With DFT (PBEsol), we obtain for monoclinic ordered CsBeBr₂.₅Cl₀.₅ (Cm) a mean high-frequency relative permittivity of 2.940 and a zero-frequency electronic refractive index (directional average) of 1.715.
Calculations on cubic CaBr₂ (Fm3̄m) with r²SCAN+D3(BJ)-ATM yield a mean high-frequency relative permittivity of 3.370, a zero-frequency electronic refractive index (directional average) of 1.836 and a linear birefringence (e-ray index minus o-ray index) of 0.000.
Calculations on monoclinic ordered Ba₀.₅Sr₁.₅MgAs₂ (Cm) with r²SCAN+D3(BJ) yield a mean high-frequency relative permittivity of 7.611 and a zero-frequency electronic refractive index (directional average) of 2.759.
Calculations on orthorhombic ordered In₀.₂Ga₀.₂Al₀.₆Sb (Imm2) with DFT (PBEsol) (remark: doubtful) yield a mean high-frequency relative permittivity of 14.17 and a zero-frequency electronic refractive index (directional average) of 3.764.
With DFT (PBEsol), we obtain for tetragonal Zn₂AsBr (I4̄2d) (remark: doubtful) a mean high-frequency relative permittivity of 7.510 and a zero-frequency electronic refractive index (directional average) of 2.740.
With r2SCAN meta-GGA, we obtain for monoclinic Ba₄PI₄Br (C2/m) a mean high-frequency relative permittivity of 3.775 and a zero-frequency electronic refractive index (directional average) of 1.943.
Calculations on trigonal Hg₃Al₃S₃I₂Br (P31m) with r2SCAN meta-GGA yield a mean high-frequency relative permittivity of 4.946 and a zero-frequency electronic refractive index (directional average) of 2.224.
Calculations on Pb4CdSTe4 (R-3m) with DFT (PBEsol) (remark: doubtful) yield a mean high-frequency relative permittivity of 25.69 and a zero-frequency electronic refractive index (directional average) of 5.069.
With DFT (PBEsol), we obtain for ScNaTe2 (P-421m) (remark: doubtful) a mean high-frequency relative permittivity of 12.45 and a zero-frequency electronic refractive index (directional average) of 3.528.
Calculations on rhombohedral YAl₃O₆ (R3̄) with r²SCAN+D3(BJ)-ATM yield a mean high-frequency relative permittivity of 3.236, a zero-frequency electronic refractive index (directional average) of 1.799 and a linear birefringence (e-ray index minus o-ray index) of -0.102.
Calculations on trigonal CaAg₂S₂ (P3̄m1) with DFT (PBEsol) (remark: doubtful) yield a mean high-frequency relative permittivity of 7.959 and a zero-frequency electronic refractive index (directional average) of 2.821.
With r2SCAN meta-GGA, we obtain for orthorhombic ordered Cs₀.₅K₀.₂₅Rb₀.₂₅AuSe (Imm2) (+2% uniaxial strain along [100]) a mean high-frequency relative permittivity of 4.271 and a zero-frequency electronic refractive index (directional average) of 2.067.
Calculations on cubic BaY₂O₄ (Fd3̄m) with DFT (PBEsol) yield a mean high-frequency relative permittivity of 3.986, a zero-frequency electronic refractive index (directional average) of 1.996 and a linear birefringence (e-ray index minus o-ray index) of 0.000.
Calculations on trigonal In₄GaAlP₆ (P3m1) with DFT (PBEsol) (remark: doubtful) yield a mean high-frequency relative permittivity of 10.36, a mean κ_lat (T = 300 K) of 28.13 W/m-K, a lattice thermal conductivity perpendicular to the c axis at 300 K of 31.69 W/m-K, a phonon thermal conductivity along the c-axis at 300 K of 21.02 W/m-K, a direction-averaged lattice contribution to the thermal conductivity at 300 K with every element isotopically pure of 28.36 W/m-K and a zero-frequency electronic refractive index (directional average) of 3.218.
Calculations on trigonal NaInSe₂ (P3̄m1) with DFT (PBEsol) (remark: doubtful) yield a mean high-frequency relative permittivity of 7.701 and a zero-frequency electronic refractive index (directional average) of 2.775.
With DFT (PBEsol), we obtain for hexagonal GaBr₂I (P6₃/mmc) (-1.5% biaxial strain in the (11-20) plane) (remark: doubtful) a mean high-frequency relative permittivity of 5.339 and a zero-frequency electronic refractive index (directional average) of 2.311.
With DFT (PBEsol), we obtain for triclinic BaGa₂SiSe₆ (P1) a mean high-frequency relative permittivity of 7.330 and a zero-frequency electronic refractive index (directional average) of 2.707.
Calculations on GaAl3As4 (P3m1) with DFT (PBEsol) (remark: doubtful) yield a mean high-frequency relative permittivity of 10.36 and a zero-frequency electronic refractive index (directional average) of 3.218. As measured, Al0.75Ga0.25As (alloy, F-43m) has a refractive index of 3.027 (film, at 1550 nm, m-line grating coupling).
Calculations on orthorhombic GaAl₃P₃N (Pmm2) with DFT (PBEsol) (remark: doubtful) yield a mean high-frequency relative permittivity of 9.274 and a zero-frequency electronic refractive index (directional average) of 3.045.
Calculations on triclinic NaVOBr₃Cl (P1) with r2SCAN meta-GGA (remark: doubtful) yield a mean high-frequency relative permittivity of 5.517 and a zero-frequency electronic refractive index (directional average) of 2.349.
With DFT (PBEsol), we obtain for tetragonal ordered Li₃Sb₀.₅As₀.₅ (P4/nmm) (2 + 2 superlattice) (remark: doubtful) a mean high-frequency relative permittivity of 9.513 and a zero-frequency electronic refractive index (directional average) of 3.084.
Calculations on tetragonal HfGeO₄ (I4₁/amd) with r²SCAN+D3(BJ)-ATM yield a mean high-frequency relative permittivity of 3.992, a zero-frequency electronic refractive index (directional average) of 1.998 and a linear birefringence (e-ray index minus o-ray index) of 0.103.
With DFT (PBEsol), we obtain for triclinic ordered LiCaBr₁.₅Cl₁.₅ (P1) a mean high-frequency relative permittivity of 3.166 and a zero-frequency electronic refractive index (directional average) of 1.779.
With DFT (PBEsol), we obtain for monoclinic CsZnAs (C2/m) (at 4 GPa) (remark: doubtful) a mean high-frequency relative permittivity of 8.523 and a zero-frequency electronic refractive index (directional average) of 2.920.